First-principles data

HfZrCN (P3m1)
functional: LAK
DOS within ~0.4 eV of EF: 0.234 states/eV per atom

IrLaSiP (P4/nmm, tetragonal), neutral Si-on-Ir antisite defect (Si_Ir), calculated in a cell of 32 atoms
functional: vdW-DF2
DOS within ~0.4 eV of EF: 0.352 states/eV per atom